Computed values

At the HSE06@PBE level, Cs<sub>6</sub>OBr<sub>4</sub> (R-3c, #167) (fixed Rb<sub>6</sub>OBr<sub>4</sub> cell) shows a theoretical band gap of 3.61 eV.